DFT results

[r2SCAN+SOC] AuAg2 in Fddd, Cu substituting for Ag (next to 8 Ag and 4 Au), 1 in 16: electronic density of states near the Fermi level (within about 0.4 eV) = 0.280 states/eV per atom
[DFT (PBEsol)] Ir6Zn5Ge in Cmmm, #65, V_Zn^{0} center (site 2 of 3), 36 atoms/cell: electronic density of states near the Fermi level (within about 0.4 eV) = 0.664 states/eV per atom
[HSE06 hybrid DFT] Ca2Ag5Zn5 in Pmmm, #47: electronic density of states near the Fermi level (within about 0.4 eV) = 0.374 states/eV per atom
[optB88-vdW] BaYCu2Ge2 in P-3m1, #164, V_Ba^{0} center, 24 atoms/cell: electronic density of states near the Fermi level (within about 0.4 eV) = 0.473 states/eV per atom